DFT results

Within LAK on r²SCAN geometries, an In atom (bonded to 4 O; 3.23 Å from the defect) at an O vacancy (charge +2; the missing O was bonded to 4 Zn; nearest metals Zn at 2.1 Å, Zn at 2.4 Å, Zn at 2.5 Å, Zn at 3.1 Å and Zn at 3.2 Å) in amorphous InZnO_x (In/Zn = 1/5) (remark: such values missed their lab check, which had only other elements; a learned potential made the glass; includes a lasting rearrangement of the glass; the sign means little, as η is near 1) is found to have a ¹¹⁵In C_Q of -166 MHz.